First-principles data

C on N's site in a stack of monoclinic ZrO2(010) between TiN(001) electrodes with 5.5 more O per nm² (in the electrode's outer plane at interface 1, at a site bonded to 5 Ti, 9.2×10¹³ per cm²) was studied in r²SCAN (remark: one site in one model), where its shortest interatomic distance from the C atom to a bonded neighbor, Ti equals 2.08 angstrom and its carbon Bader charge equals -1.71 e. Within r²SCAN, C on N's site in a stack of monoclinic HfO2(010) between TiN(001) electrodes (in the electrode's outer plane at interface 1, at a site bonded to 5 Ti, 9.4×10¹³ per cm²) (remark: one site in one model) is found to have a shortest interatomic distance from the C atom to a bonded neighbor, Ti of 2.04 angstrom and a carbon Bader charge of -1.79 e.